Relaxed structures from a DFT study of an adlayer of MoCp on Si-terminated Mo5Si3(110)

They can include metastable forms and reference structures, such as a clean host or a free molecule. Learned potentials proposed many of the starting structures, and made any amorphous part.

A slab (C50H50Mo60Si40, net moment 0.4 μB), relaxed in rev-vdW-DF2 with the first 35 atoms held:
200
Lattice="14.0363 0 0 -6.6495 11.9353 0 0 0 27.5" pbc="T T F"
Si 1.071 0.597 6
Si 3.213 1.79 6
Si 5.356 2.984 6
Si 7.498 4.177 6
Si 9.64 5.371 6
Si -2.254 6.564 6
Si -0.111 7.758 6
Si 2.031 8.951 6
Si 4.173 10.145 6
Si 6.316 11.339 6
Mo 5.286 0.589 7.01
Mo 10.893 0.604 7.01
Mo 1.141 2.991 7.01
Mo 9.571 2.977 7.01
Mo -0.181 5.364 7.01
Mo 5.425 5.378 7.01
Mo -4.326 7.765 7.01
Mo 4.104 7.751 7.01
Mo -5.648 10.138 7.01
Mo -0.042 10.152 7.01
Si 8.089 0.597 7.129
Si -1.662 2.984 7.129
Si 2.622 5.371 7.129
Si 6.907 7.758 7.129
Si -2.845 10.145 7.129
Mo 2.634 0.311 8.058
Mo -0.491 0.882 8.058
Mo 6.918 2.699 8.058
Mo 3.793 3.269 8.058
Mo -2.833 5.086 8.058
Mo 8.078 5.656 8.058
Mo 1.451 7.473 8.058
Mo -1.674 8.043 8.058
Mo 5.736 9.86 8.058
Mo 2.611 10.43 8.058
Mo 9.146 1.186 9.401
Si 4.848 1.391 9.391
Si 1.599 2.195 9.364
Mo 11.314 2.401 9.413
Mo -0.616 3.583 9.424
Si 9.108 3.782 9.394
Si 5.891 4.54 9.359
Mo 1.555 4.777 9.371
Mo 3.687 5.951 9.398
Si -0.614 6.187 9.415
Si -3.872 6.961 9.372
Mo 5.855 7.152 9.428
Mo 7.962 8.335 9.427
Si 3.653 8.51 9.444
Si 0.405 9.33 9.358
Mo -3.914 9.556 9.408
Mo -1.803 10.732 9.403
Si 7.933 10.943 9.405
Si 4.684 11.723 9.363
Mo 0.37 11.931 9.37
Mo 13.517 0.925 10.736
Mo -2.836 5.109 10.747
Mo 5.726 9.849 10.749
Mo 2.596 10.397 10.742
Mo 2.605 0.35 10.758
Mo 6.947 2.693 10.81
Mo 3.843 3.253 10.763
Mo 8.063 5.652 10.787
Mo 1.422 7.512 10.815
Mo -1.675 8.082 10.791
Si 2.582 5.278 11.627
Mo -0.131 10.197 11.65
Si 8.054 0.488 11.658
Mo 5.256 0.565 11.747
Mo 10.873 0.596 11.668
Mo 9.597 2.938 11.747
Mo 1.108 3.03 11.681
Mo 5.452 5.313 11.66
Mo 9.679 7.765 11.693
Si 12.342 2.958 11.783
Mo -0.185 5.349 11.812
Si 6.904 7.696 11.784
Si -2.921 10.113 11.756
Mo 8.37 10.09 11.776
Mo 4.143 7.588 11.946
Si 4.108 10.041 12.742
Si 0.99 0.633 12.779
Si 9.617 5.327 12.796
Si 6.257 11.524 12.839
Si 3.204 2.032 12.885
Si -2.265 6.701 12.851
Si 5.455 2.886 12.979
Si 7.467 4.283 12.993
Si -0.212 7.889 13.003
Si 1.856 9.178 12.962
H 4.104 4.608 13.647
Mo 1.92 6.698 13.567
Mo 7.709 1.819 13.689
Mo 6.274 9.193 13.753
Mo -3.51 11.612 13.756
H 3.134 11.737 13.761
H 4.921 7.232 13.889
H 0.51 3.088 14.02
Mo -2.095 4.413 13.952
H -0.618 10.513 14.015
C 3.62 5.374 14.239
C 3.94 6.772 14.246
H 9.158 8.286 14.26
H 10.513 2.322 14.426
C 9.338 0.431 14.583
H -2.601 8.807 14.648
C -1.51 10.764 14.575
H 12.505 1.49 14.837
C 9.641 1.804 14.793
C 8.249 8.503 14.826
Mo 4.803 11.04 14.793
Mo 1.795 1.499 14.852
C -0.195 3.285 14.863
Mo 10.5 6.06 14.854
C -2.541 9.854 14.949
H 5.439 1.004 15.032
H 7.226 6.502 14.952
C 2.55 5.138 15.105
H -5.673 10.731 15.1
C 4.865 0.09 15.156
C 8.087 0.141 15.2
C -1.339 2.511 15.188
C 7.234 7.568 15.188
H 0.961 11.101 15.216
Mo 6.526 3.395 15.282
H 2.094 4.168 15.271
H 0.26 5.453 15.326
C 7.856 9.789 15.272
C 3.181 7.372 15.376
Mo 0.952 8.188 15.384
C -0.362 4.578 15.453
C 8.689 2.328 15.745
H 3.509 8.299 15.846
C -3.401 10.537 15.843
C 2.326 6.327 15.914
C 6.237 8.276 15.91
C 6.604 9.666 15.937
C -2.975 11.905 15.939
C 7.724 1.28 16.001
C 11.895 3.278 16.076
H 4.844 5.884 16.108
H 3.633 3.415 16.232
C -1.546 4.556 16.237
H 8.756 5.487 16.224
H 8.862 3.242 16.309
H 2.902 10.392 16.336
H 5.373 7.85 16.4
H -4.226 10.114 16.401
H -0.232 0.828 16.49
C 5.252 4.977 16.518
H -1.893 8.001 16.508
H 10.999 2.95 16.583
C 4.607 3.705 16.601
H 6.18 10.471 16.564
H 3.315 0.716 16.66
H 10.639 0.911 16.745
H -4.327 7.993 16.736
H -0.907 10.542 16.699
H 7.044 1.19 16.84
C -0.909 8.301 16.839
H -1.892 5.337 16.916
C 9.555 5.745 16.945
H 2.013 6.189 16.946
C -0.385 9.623 16.912
C 3.787 10.607 16.934
C 0.723 0.934 17.005
H 1.043 3.169 17.003
C 6.511 4.891 17.17
C 10.013 7.079 17.245
C 4.359 11.912 17.155
C 1.409 2.177 17.266
C 5.463 2.841 17.319
H 7.187 5.714 17.368
C 0.053 7.427 17.401
C 0.907 9.562 17.482
H 5.236 1.807 17.57
H -0.066 6.358 17.55
C 6.641 3.564 17.66
H 1.537 10.408 17.729
C 1.185 8.209 17.779
C -5.422 11.911 17.923
C 9.929 4.916 18.044
C 4.301 9.754 17.955
H -5.752 10.876 18.001
H 9.748 3.848 18.147
H 4.089 8.693 18.077
H 7.492 3.176 18.216
C 2.325 1.934 18.326
H 2.094 7.845 18.253
C 5.224 11.817 18.268
C -3.341 7.025 18.472
C 2.2 0.59 18.729
H 12.467 0.695 18.679
H 2.988 2.676 18.766
C 5.173 10.494 18.762
C 10.637 5.698 18.961
H -2.86 7.867 18.966
H 2.782 0.101 19.509
H 5.746 10.107 19.603
H -2.943 5.338 19.882

A slab (C50H50Mo60Si40, net moment 0.9 μB), relaxed in rev-vdW-DF2 with the first 35 atoms held:
200
Lattice="14.0363 0 0 -6.6495 11.9353 0 0 0 27.5" pbc="T T F"
Si 1.071 0.597 6
Si 3.213 1.79 6
Si 5.356 2.984 6
Si 7.498 4.177 6
Si 9.64 5.371 6
Si -2.254 6.564 6
Si -0.111 7.758 6
Si 2.031 8.951 6
Si 4.173 10.145 6
Si 6.316 11.339 6
Mo 5.286 0.589 7.01
Mo 10.893 0.604 7.01
Mo 1.141 2.991 7.01
Mo 9.571 2.977 7.01
Mo -0.181 5.364 7.01
Mo 5.425 5.378 7.01
Mo -4.326 7.765 7.01
Mo 4.104 7.751 7.01
Mo -5.648 10.138 7.01
Mo -0.042 10.152 7.01
Si 8.089 0.597 7.129
Si -1.662 2.984 7.129
Si 2.622 5.371 7.129
Si 6.907 7.758 7.129
Si -2.845 10.145 7.129
Mo 2.634 0.311 8.058
Mo -0.491 0.882 8.058
Mo 6.918 2.699 8.058
Mo 3.793 3.269 8.058
Mo -2.833 5.086 8.058
Mo 8.078 5.656 8.058
Mo 1.451 7.473 8.058
Mo -1.674 8.043 8.058
Mo 5.736 9.86 8.058
Mo 2.611 10.43 8.058
Mo 7.022 0.014 9.392
Mo 9.144 1.194 9.405
Si 4.842 1.414 9.413
Si 1.605 2.184 9.374
Mo 11.316 2.401 9.415
Mo -0.606 3.565 9.425
Si 9.112 3.782 9.404
Si 5.883 4.544 9.367
Mo 1.565 4.773 9.411
Mo 3.681 5.94 9.406
Si -0.629 6.167 9.405
Si 10.152 6.952 9.366
Mo 5.849 7.15 9.41
Mo 7.958 8.34 9.423
Si 3.657 8.543 9.396
Si 0.395 9.353 9.361
Mo -3.91 9.556 9.405
Mo -1.804 10.748 9.418
Si -6.094 10.951 9.4
Si 4.695 11.733 9.354
Mo 1.433 7.503 10.74
Mo -1.699 8.075 10.748
Mo 5.756 9.866 10.733
Mo 2.602 10.444 10.733
Mo 2.628 0.329 10.764
Mo -0.502 0.915 10.764
Mo 6.913 2.702 10.81
Mo 3.805 3.287 10.811
Mo -2.836 5.101 10.753
Mo 8.061 5.661 10.778
Si 8.062 0.545 11.719
Mo 10.887 0.591 11.656
Mo 1.109 3.002 11.697
Mo 5.405 5.339 11.673
Mo 9.674 7.774 11.683
Mo -0.08 10.198 11.683
Mo 5.295 0.559 11.793
Mo 9.552 2.925 11.778
Si 12.328 2.939 11.792
Mo -0.18 5.298 11.783
Si 2.582 5.319 11.765
Mo 4.089 7.647 11.751
Si 6.869 7.682 11.78
Si -2.89 10.108 11.757
Mo 8.38 10.091 11.764
Si 4.175 10.052 12.718
Si 1.049 0.579 12.813
Si 9.594 5.339 12.79
Si -2.303 6.703 12.833
Si -0.196 7.767 12.768
Si 1.973 9.167 12.849
Si 3.215 1.912 12.867
Si 7.46 4.285 12.938
Si 6.273 11.53 12.872
Si 5.368 2.945 12.963
H 2.984 11.709 13.64
Mo 1.941 6.83 13.724
Mo 6.308 9.168 13.745
Mo 7.641 1.869 13.869
Mo -2.196 4.42 13.9
H -0.782 10.043 13.917
Mo -3.326 11.515 13.92
H 4.985 6.299 14.029
H 0.703 3.519 14.203
H 9.123 8.144 14.187
H 10.55 2.23 14.352
C 9.34 0.352 14.529
H 3.298 4.219 14.495
C 4.041 6.341 14.56
H 12.843 1.648 14.833
C 9.699 1.717 14.779
C -0.178 3.66 14.834
C 3.175 5.24 14.85
C 8.247 8.398 14.792
H -2.84 8.561 14.845
C -1.441 10.295 14.788
Mo 4.818 11.009 14.821
Mo 1.955 1.295 14.888
Mo 10.419 6.102 14.863
Mo 0.558 8.648 14.863
H 7.145 6.442 14.959
H -5.562 10.619 15.046
Mo 6.372 3.593 15.142
H 3.906 8.502 15.131
H 5.795 0.507 15.168
C -1.161 2.688 15.172
C 3.522 7.489 15.205
C 7.204 7.509 15.187
C -2.612 9.581 15.161
C 7.919 9.706 15.231
C 8.198 0.051 15.318
H -0.111 5.872 15.262
H 1.035 11.025 15.317
C -1.538 11.618 15.334
C -0.574 4.903 15.404
C 8.854 2.197 15.826
C 2.188 5.699 15.754
C 2.357 7.117 15.936
C 6.266 8.259 15.933
C 6.671 9.637 15.924
C 11.926 3.32 16.025
C -3.347 10.395 16.054
C 7.949 1.141 16.17
C -1.756 4.691 16.161
C -2.706 11.663 16.152
H 8.984 3.149 16.328
H 1.46 5.09 16.272
H 8.548 5.522 16.294
H -0.117 0.742 16.405
H 11.097 2.841 16.527
H 3.553 3.365 16.456
H -1.525 7.805 16.468
H 5.401 7.874 16.452
H 2.76 10.237 16.492
H 6.271 10.459 16.548
H -4.231 10.115 16.611
H 1.889 7.751 16.701
H -4.459 8.004 16.728
H 3.645 0.528 16.835
H 10.55 0.761 16.757
C 4.558 3.635 16.753
H 4.572 5.875 16.784
H 1.18 3.077 16.87
C 5.09 4.94 16.938
H -2.198 5.415 16.851
C 0.816 0.851 16.963
H 7.244 1.122 16.988
C 9.393 5.762 16.953
C -0.581 7.968 16.984
H -0.391 10.217 16.975
C 3.706 10.457 16.98
C 4.321 11.757 17.107
C 1.491 2.097 17.234
C 5.54 2.705 17.181
C 9.91 7.085 17.204
C 0.04 9.249 17.227
H 5.389 1.635 17.267
C 6.405 4.824 17.424
C 6.689 3.443 17.579
H 7.057 5.645 17.703
C -0.03 7.055 17.923
H 7.599 3.037 18.007
C 9.826 4.937 18.035
H -0.288 6.002 18.017
C 4.283 9.63 17.98
H -5.752 10.83 18.048
C -5.402 11.857 17.952
H 9.631 3.874 18.165
H 4.016 8.589 18.166
C 5.262 11.679 18.172
C 0.962 9.074 18.299
C 2.329 1.888 18.356
C -3.363 7.028 18.385
H 12.545 0.559 18.515
C 0.903 7.734 18.725
H 1.591 9.854 18.721
C 5.224 10.377 18.706
C 2.17 0.556 18.794
H 2.98 2.634 18.808
H -2.822 7.861 18.829
C 10.611 5.71 18.895
H 1.507 7.29 19.515
H 5.846 10.005 19.518
H 2.701 0.09 19.623
H -2.914 5.348 19.786

A slab (C50H50Mo60Si40, net moment 0.1 μB), relaxed in rev-vdW-DF2 with the first 35 atoms held:
200
Lattice="14.0363 0 0 -6.6495 11.9353 0 0 0 27.5" pbc="T T F"
Si 1.071 0.597 6
Si 3.213 1.79 6
Si 5.356 2.984 6
Si 7.498 4.177 6
Si 9.64 5.371 6
Si -2.254 6.564 6
Si -0.111 7.758 6
Si 2.031 8.951 6
Si 4.173 10.145 6
Si 6.316 11.339 6
Mo 5.286 0.589 7.01
Mo 10.893 0.604 7.01
Mo 1.141 2.991 7.01
Mo 9.571 2.977 7.01
Mo -0.181 5.364 7.01
Mo 5.425 5.378 7.01
Mo -4.326 7.765 7.01
Mo 4.104 7.751 7.01
Mo -5.648 10.138 7.01
Mo -0.042 10.152 7.01
Si 8.089 0.597 7.129
Si -1.662 2.984 7.129
Si 2.622 5.371 7.129
Si 6.907 7.758 7.129
Si -2.845 10.145 7.129
Mo 2.634 0.311 8.058
Mo -0.491 0.882 8.058
Mo 6.918 2.699 8.058
Mo 3.793 3.269 8.058
Mo -2.833 5.086 8.058
Mo 8.078 5.656 8.058
Mo 1.451 7.473 8.058
Mo -1.674 8.043 8.058
Mo 5.736 9.86 8.058
Mo 2.611 10.43 8.058
Mo 7.02 0.002 9.378
Mo 9.155 1.186 9.399
Si 4.829 1.378 9.352
Si 1.596 2.195 9.406
Mo 11.324 2.396 9.415
Mo -0.608 3.57 9.427
Si 9.129 3.795 9.359
Si 5.849 4.609 9.434
Mo 1.553 4.791 9.403
Mo 3.668 5.972 9.418
Si -0.62 6.183 9.374
Si -3.873 6.949 9.404
Mo 5.83 7.186 9.434
Mo 7.959 8.335 9.425
Si 3.628 8.588 9.368
Si 0.432 9.352 9.409
Mo -3.908 9.541 9.406
Mo -1.786 10.702 9.407
Si 7.923 10.928 9.365
Si 4.681 11.72 9.396
Mo 2.645 0.252 10.73
Mo -0.476 0.867 10.742
Mo 6.916 2.704 10.71
Mo 3.824 3.23 10.732
Mo -2.809 5.052 10.76
Mo 8.067 5.651 10.759
Mo 1.468 7.501 10.811
Mo -1.658 8.02 10.768
Mo 5.725 9.846 10.785
Mo 2.619 10.445 10.822
Mo 5.295 0.49 11.652
Si 8.002 0.629 11.663
Mo 9.576 2.973 11.662
Mo -0.184 5.335 11.703
Si 2.533 5.366 11.725
Mo 4.046 7.79 11.671
Mo 8.37 10.098 11.689
Mo 10.879 0.637 11.75
Mo 1.095 3.015 11.8
Si 12.338 2.974 11.803
Si 6.844 7.777 11.784
Mo 9.661 7.766 11.772
Si -2.913 10.1 11.754
Mo -0.081 10.162 11.783
Mo 5.286 5.463 11.961
Si 7.423 4.172 12.739
Si 1.152 0.48 12.804
Si 3.192 1.63 12.754
Si 5.525 2.749 12.812
Si -2.271 6.551 12.81
Si 6.261 11.323 12.8
Si 9.8 5.226 12.871
Si 0.027 7.692 12.896
Si 2.008 9.045 13.007
Si 4.248 10.043 12.987
Mo 3.436 3.928 13.628
Mo 7.789 6.449 13.736
Mo 2.291 11.546 13.7
H 8.362 2.463 13.752
H 5.316 6.355 13.829
Mo -1.933 8.991 13.912
H -1.786 11.933 13.912
Mo -0.65 1.817 13.954
H 2.591 6.799 14.013
H -0.04 4.756 14.242
C 4.528 5.662 14.284
H 8.357 9.377 14.281
H 10.896 1.73 14.403
C 3.131 5.983 14.48
C 8.672 1.756 14.581
C 9.994 1.259 14.764
Mo 4.385 1.904 14.829
Mo 8.648 4.199 14.812
H -4.162 10.998 14.799
C -1.944 11.241 14.776
Mo 7.38 11.646 14.849
C -0.353 3.946 14.909
H 11.434 4.031 14.852
Mo -1.186 6.922 14.884
C 8.137 8.472 14.855
H 5.898 8.523 15.031
H -3.87 7.534 15.069
C -3.183 10.642 15.133
C 7.767 0.863 15.214
H 6.685 0.991 15.236
C -1.685 3.554 15.214
C 6.84 8.014 15.237
H 0.171 10.555 15.162
C 4.865 4.634 15.257
C 9.098 7.511 15.254
Mo 2.99 9.694 15.275
C -0.892 10.443 15.333
H 1.612 2.954 15.429
H 5.875 4.272 15.444
C 0.534 3.01 15.517
C 2.614 5.106 15.456
C 9.931 0.176 15.721
H 1.603 5.115 15.838
C 3.675 4.271 15.948
C 8.405 6.437 15.891
C 7.006 6.78 15.915
C -2.906 9.581 16.025
C 1.883 11.873 16.006
C 12.429 2.419 16.072
H 1.503 7.192 16.131
C -1.493 9.436 16.142
H 4.255 6.963 16.159
H 5.947 10.381 16.172
C -0.241 2.077 16.251
H 4.156 11.748 16.258
H -2.703 5.484 16.427
H 6.236 6.194 16.397
H 2.573 0.478 16.515
H 11.602 1.91 16.549
H 6.972 2.756 16.544
H 8.928 5.655 16.484
C 3.659 7.775 16.539
C 2.234 7.875 16.545
H -3.625 8.986 16.572
H -5.455 9.947 16.715
H 9.655 2.504 16.764
H 3.607 3.621 16.821
H -0.987 8.752 16.828
H 5.262 0.353 16.892
H 0.154 1.32 16.93
H -0.053 5.34 16.941
C 6.561 10.943 16.899
H 1.45 11.357 16.855
C 7.642 3.487 16.992
C -2.126 6.227 16.983
C 3.183 1.194 17.059
C 9.075 3.36 17.098
C 4.626 1.198 17.16
C 4.195 8.897 17.219
C 1.893 9.056 17.247
C 7.942 10.67 17.212
C -0.716 6.139 17.272
H 5.238 9.057 17.465
H 0.884 9.399 17.452
C 3.102 9.691 17.654
C 7.237 4.425 17.98
C -2.698 7.093 17.958
H -3.755 7.343 18.039
C 6.023 11.683 17.996
H 11.66 0.137 18.089
C 2.689 2.062 18.054
C 9.503 4.23 18.141
C 4.962 2.065 18.249
H 1.642 2.29 18.244
H 6.209 4.733 18.172
H 3.18 10.617 18.219
C -0.46 6.973 18.385
C -5.809 11.28 18.444
H 10.531 4.365 18.468
H 5.967 2.25 18.616
C 8.37 4.87 18.678
C 3.78 2.587 18.784
C -1.68 7.549 18.805
H 0.512 7.121 18.852
H -4.842 11.277 18.942
C 7.045 11.894 18.925
H 8.379 5.615 19.472
H 3.71 3.291 19.613
H -1.802 8.253 19.627
H 13.606 0.534 19.845
